Calculated properties

rhombohedral Zn₂HfSnO₆ in R3, neutral hafnium monovacancy, 40 atoms per supercell, pure elements as reference | PET-OMat-S+D3(BJ) (machine-learned potential) | defect formation energy 16.11 eV
hexagonal WMo₂C₃ in P-6m2, neutral tungsten monovacancy, 24 atoms per supercell, pure elements as reference | r2SCAN meta-GGA | defect formation energy 6.02 eV
tetragonal TiRuO₄ in P-42₁m, neutral titanium-on-ruthenium antisite, 24 atoms per supercell, pure elements as reference | WC (remark: doubtful: it includes the strain energy of another functional's geometry) | defect formation energy -6.02 eV
trigonal ordered ZnSe₀.₅S₀.₅ in P3m1, neutral sulfur-on-selenium antisite (site 1 of 2), 32 atoms per supercell, pure elements as reference | r2SCAN meta-GGA | defect formation energy -0.31 eV
MgCdI4, neutral Mg-on-Cd antisite in a sheet, 36-atom cell, from the pure elements | DFT (PBEsol) | defect formation energy -1.53 eV
trigonal ordered Zn₀.₅Cd₀.₅Se₀.₇₅Te₀.₂₅ in P3m1, neutral cadmium monovacancy (next to 4 Se), 32 atoms per supercell, pure elements as reference | MACE-MPA-0 (machine-learned potential) | defect formation energy 2.17 eV
tetragonal Pt₅ZnP in P4/mmm, neutral zinc-on-phosphorus antisite, 28 atoms per supercell, pure elements as reference | PET-MAD-S 1.6 (machine-learned potential) | defect formation energy 1.23 eV
PtS in P42/mmc, neutral Pt vacancy, under -1% of biaxial strain in the (001) plane, 32-atom cell, Pt-rich | DFT (PBEsol) | defect formation energy 1.95 eV
InGa5N6 in P3m1, neutral N vacancy (site 5 of 6), 36-atom cell, from the pure elements | DFT (PBEsol) (remark: doubtful: it includes the strain energy of another functional's geometry) | defect formation energy 3.56 eV
tetragonal ordered GaP₀.₅Sb₀.₂₅As₀.₂₅ in I-4, neutral gallium-on-arsenic antisite, 40 atoms per supercell, pure elements as reference | PET-MAD-S 1.6 (machine-learned potential) | defect formation energy 1.87 eV
rhombohedral SrSn₂As₂ in R-3m, neutral arsenic monovacancy, (0001) biaxial strain ε = +1.6%, 35-atom cell, relative to the pure elements | r2SCAN+rVV10 (remark: doubtful: it includes the strain energy of another functional's geometry) | defect formation energy 2.37 eV
monoclinic GaAlO₃ in Cm, neutral gallium monovacancy (6-fold site), 30 atoms per supercell, pure elements as reference | DFT (PBE) | defect formation energy 9.12 eV
Mg3CdZn2O6 in P3m1, neutral O vacancy (site 6 of 6), 36-atom cell, from the pure elements | SevenNet-0 (machine-learned potential) | defect formation energy 4.98 eV
WMo3S6Se2 in P3m1, neutral Se-on-S antisite (site 4 of 6), 36-atom cell, from the pure elements | PBE+D3(BJ) | defect formation energy 0.59 eV
delta-AuSn in P63/mmc, neutral Au vacancy, 32-atom cell, Au-rich | PET-OMAD-S (machine-learned potential) | defect formation energy 0.67 eV
trigonal B₃P₂Sb in P3m1, neutral antimony self-interstitial, 24 atoms per supercell, pure elements as reference | PET-OMat-S (machine-learned potential) | defect formation energy 7.29 eV
orthorhombic ordered W₀.₂₅Mo₀.₇₅S₂ in Pmm2, neutral sulfur self-interstitial, 24 atoms per supercell, pure elements as reference | optB88-vdW (remark: doubtful: it includes the strain energy of another functional's geometry) | defect formation energy 3.72 eV
hexagonal NbSeTe in P-6m2, neutral niobium monovacancy (next to 6 Te), 24 atoms per supercell, pure elements as reference | DFT (PBE) (remark: doubtful: it includes the strain energy of another functional's geometry) | defect formation energy 1.93 eV
triclinic BiSb₃Se₂Te₄ in P1, neutral bismuth-on-antimony antisite (site 1 of 3), 30 atoms per supercell, pure elements as reference | PBE+D3 (remark: doubtful: it includes the strain energy of another functional's geometry) | defect formation energy -0.24 eV
monoclinic SnPtS₂Se₂ in Pm, neutral platinum-on-selenium antisite (next to 2 Pt and 1 Sn), 24 atoms per supercell, pure elements as reference | r2SCAN meta-GGA (remark: doubtful: it includes the strain energy of another functional's geometry) | defect formation energy 1.42 eV
hexagonal TiNb₂MoN₄ in P-6m2, neutral nitrogen monovacancy (next to 3 Mo and 3 Nb), 32 atoms per supercell, pure elements as reference | SevenNet-0 (machine-learned potential) | defect formation energy 2.15 eV
monoclinic NaAgCl₂ in P2/m, neutral chlorine monovacancy (site 3 of 4), 24 atoms per supercell, pure elements as reference | DFT (PBE) | defect formation energy 2.64 eV
MgCdSSe in Pmm2, neutral S-on-Se antisite (site 1 of 3), 24-atom cell, from the pure elements | MACE-MPA-0 (machine-learned potential) | defect formation energy -0.30 eV
monoclinic ordered Ge₁.₅Si₁.₅N₄ in C2, neutral copper interstitial defect, 28 atoms per supercell, pure elements as reference | WC (remark: doubtful: it includes the strain energy of another functional's geometry) | defect formation energy 6.36 eV